Compound, Symmetry, System, Theory, Remark, Result
Cr3 Ru1, P4/mmm, "(1 1 0) face, 4.0 Å slab", PBEsol+DMFT, -, largest paramagnetic-state d-shell local moment at long times 4.238 Bohr magnetons; largest instantaneous d-shell moment m_inst 4.345 Bohr magnetons
Ca2 In9 La1, P4/mmm, "Sr-for-Ca substitution, 1 out of 4", WC, -, density of states within about 0.4 eV of the Fermi energy 0.514 states/eV per atom
La3Cu, Imm2, -, DFT (r2SCAN), -, E_f -0.03 eV per atom
B6As5Sb, Pm, "neutral As vacancy (site 1 of 5), 48-atom cell", TASK, -, net μ_spin per cell 1.011 Bohr magnetons; highest spin moment of any atom 0.328 Bohr magnetons
Ag1 In3 Rh2 Y3, P6̄2m, -, optB88-vdW, doubtful: it includes the strain energy of another functional's geometry, E_f -0.64 eV per atom
Bi2S2Te, R-3m, "sheet, 3 layers", HSE06+D3, -, computed minimum direct band gap 1.891 eV
As2 Sr4 Te1, I4₁/amd, "neutral Te-on-As antisite, 28-atom supercell", r²SCAN+rVV10, -, computed width of the largest electronic gap close to E_F 1.422 eV; computed HOMO-LUMO gap 0.000 eV
Ba1 Cd2 K2 Te4, C2/m, "(0 1 0) face, 9.2 Å slab", hybrid DFT (HSE06), -, computed band gap E_g 1.49 eV
As1 Se3 Ti3, P6₃/m, "(101̄0) face, 8.5 Å slab", DFT (r2SCAN), -, density of states within about 0.2 eV of the Fermi energy 0.465 states/eV per atom
Pd2AuAgSn4, P-3m1, "neutral Au vacancy, 32-atom cell, from the pure elements", r²SCAN+SOC, doubtful: it includes the strain energy of another functional's geometry, ΔE_f 1.10 eV
Cd4 Mg1 S2 Te3, R3m, -, hybrid DFT (HSE06), -, computed width of the largest electronic gap close to E_F 0.972 eV; computed HOMO-LUMO gap 0.972 eV
Hf2Ta2NbC5, I4/mmm, "(001) surface, 11.2 Å film", DFT-PBEsol, -, density of states within about 0.2 eV of the Fermi energy 0.338 states/eV per atom